Simulation summary

## Sc₄Al₃N₇ (C2/m), neutral V_Al (site 2 of 2), pure-element reservoirs, 42-atom supercell
r2SCAN meta-GGA results
formation energy: 8.48 eV

## La8As5S3 (R-3m)
r2SCAN meta-GGA results
density of states within about 0.4 eV of the Fermi level: 0.342 states/eV per atom
shear modulus (Hill average): 44.19 GPa
Young's modulus (Hill average): 110.5 GPa
elastic constant C11: 130.2 GPa
elastic constant C12: 39.64 GPa
elastic constant C13: 53.11 GPa

## RbGeVCl₆ (P312), (112̄0) face, t_film = 9.8 Å
HSE06 hybrid DFT results
remark: doubtful: it includes the strain energy of another functional's geometry
surface energy: 0.09 J/m2

## Ge₂PtSe₂Te₂ (C2/m), two-dimensional structure, 2-layer slab
TASK results
ionization potential: 5.44 eV